crystal  symmetry  system  method  remark  result
Ba2Hf2Se3Te3  P-6m2  at 1 GPa  PBE  -  near-Fermi-level density of states (DOS, window half-width ≈ 0.2 eV) 0.276 states/eV per atom
PbSi3C2Ge2  P3m1  -  LDA  -  near-Fermi-level density of states (DOS, window half-width ≈ 0.2 eV) 0.176 states/eV per atom
TaTiSi4  F222, #22  -  PBEsol  -  near-Fermi-level density of states (DOS, window half-width ≈ 0.2 eV) 0.254 states/eV per atom
PtCoTi2Zr2  C2/m, #12  +2% biaxial strain in (100), no Poisson relaxation  PBEsol  -  near-Fermi-level density of states (DOS, window half-width ≈ 0.2 eV) 0.963 states/eV per atom; ΔE vs. the undeformed cell 13.22 meV per atom; avg. in-plane stress (+ = tension) 6.444 GPa
TiCdSnTe4  R3m, #160  -  r2SCAN  -  near-Fermi-level density of states (DOS, window half-width ≈ 0.2 eV) 0.444 states/eV per atom; degree of spin polarisation around EF 62.26 %; maximum spin magnetic moment on a single atom 0.494 Bohr magnetons
Ge2Al2Se5  P-3m1, #164  -  WC  doubtful  near-Fermi-level density of states (DOS, window half-width ≈ 0.2 eV) 0.044 states/eV per atom
NbTaO4  Cmmm, #65  -  LAK  -  near-Fermi-level density of states (DOS, window half-width ≈ 0.2 eV) 0.440 states/eV per atom
NbSSe  -  sheet, +1.5% uniaxial strain in its plane, at right angles to a shortest lattice vector  PBE  -  near-Fermi-level density of states (DOS, window half-width ≈ 0.2 eV) 0.907 states/eV per atom; ΔE vs. the undeformed cell 2.081 meV per atom; σ2D (uniaxial, tensile positive) 1.278 N/m
Hf3VSe8  -  sheet, -1.6% biaxial strain in its plane  PBEsol  doubtful: the average over energy may be far from the value at the Fermi level itself, and can even change the other way  near-Fermi-level density of states (DOS, window half-width ≈ 0.2 eV) 0.436 states/eV per atom
rhombohedral GST-124  -  -  LAK  -  near-Fermi-level density of states (DOS, window half-width ≈ 0.2 eV) 0.296 states/eV per atom
PdPtNb6  P4/mmm, #123  -1% isotropic strain within the (110) plane  PBE  -  near-Fermi-level density of states (DOS, window half-width ≈ 0.2 eV) 1.045 states/eV per atom; ΔE vs. the undeformed cell 3.532 meV per atom; avg. in-plane stress (+ = tension) -2.746 GPa
AsTe  Fm-3m  +2.4% uniaxial strain along [111], other dimensions held  WC  doubtful  near-Fermi-level density of states (DOS, window half-width ≈ 0.2 eV) 0.597 states/eV per atom; average band velocity magnitude at EF 14.05 10⁵ m/s